1. Mn2Ni [Pnma], neutral Mn-on-Ni antisite, 24-atom cell: DFT-PBEsol (remark: doubtful) density of states within about 0.4 eV of the Fermi level 1.086 states/eV per atom, spin polarisation near the Fermi level 4.89 %, net spin moment of the cell 4.554 μB, largest spin moment on one atom 2.202 μB
2. Cu₂Ti₃CrS₈ [R3̄m], Sb substitutional on S (next to 1 Cu and 3 Ti), 1 in 16: DFT-PBEsol (remark: not the ground state) density of states within about 0.4 eV of the Fermi level 0.413 states/eV per atom, largest spin moment on one atom 2.635 μB